Simulation summary

According to GGA-PBE, HfO6Pb2Ti [P4/mmm] (P = 2.5 GPa) has a volume per atom of 13.3 Å3/atom.

According to optB88-vdW, P2Pd [C2/c] has a volume per atom of 17.2 Å3/atom.

At the PBE+D3(BJ) level, MoW3Te8 [Pm] (-1.2% uniaxial strain along [100]) shows a volume per atom of 24.5 Å3/atom.

At the r²SCAN level, ordered Al0.5In0.5P [P4/mmm] shows a volume per atom of 18.6 Å3/atom.